First-principles data

freestanding (11$\bar{2}$0)-oriented α-Al$_{2}$O$_{3}$ (corundum structure, R$\bar{3}$c) film 6 cation layers thick, (a, b, c) = (4.8, 4.8, 13.0) Å for indexing, 2:1 Cl-for-O exchange on both faces, 1 O replaced per face per 36 Å² cell by r2SCAN+rVV10 (remark: not checked against measurements) → cation interlayer relaxation Δd_1,2 vs. bulk (counted from the surface inward, top and bottom averaged) 5.2 %, cation interlayer relaxation Δd_2,3 vs. bulk (counted from the surface inward, top and bottom averaged) 0.2 %, cation interlayer relaxation Δd_3,4 vs. bulk (counted from the surface inward, top and bottom averaged) 0.0 %
slab model of the tetragonal HfO$_{2}$ (112) surface (P42/nmc, free-standing, 10 cation layers), indices based on a 3.6 × 3.6 × 5.2 Å unit cell, bare surfaces by r2SCAN+rVV10 (remark: this method missed its lab check; it may have no barrier to the lower form; only metastable) → cation interlayer relaxation Δd_1,2 vs. bulk (counted from the surface inward, top and bottom averaged) -18.1 %, cation interlayer relaxation Δd_2,3 vs. bulk (counted from the surface inward, top and bottom averaged) 14.5 %, cation interlayer relaxation Δd_3,4 vs. bulk (counted from the surface inward, top and bottom averaged) -3.2 %, cation interlayer relaxation Δd_4,5 vs. bulk (counted from the surface inward, top and bottom averaged) 1.7 %, cation interlayer relaxation Δd_5,6 vs. bulk (counted from the surface inward, top and bottom averaged) -0.5 %
a free-standing (010) film of 10 cation layers cut from β (C2/m) Ga2O3, indexed on a 12.2 × 3.0 × 5.8 Å cell, with 2 H2O taken up on each face per 69 Å² cell by r2SCAN+rVV10 (remark: not checked against measurements; sensitive to the arrangement of H) → cation layer 1–2 spacing change vs. bulk (layer 1 on the higher-E$_{vac}$ side) 7.6 %, cation layer 2–3 spacing change vs. bulk (layer 1 on the higher-E$_{vac}$ side) -3.3 %, cation layer 3–4 spacing change vs. bulk (layer 1 on the higher-E$_{vac}$ side) 2.1 %, cation layer 4–5 spacing change vs. bulk (layer 1 on the higher-E$_{vac}$ side) -0.9 %, cation layer 5–6 spacing change vs. bulk (layer 1 on the higher-E$_{vac}$ side) -0.1 %, cation layer 6–7 spacing change vs. bulk (layer 1 on the higher-E$_{vac}$ side) 0.9 %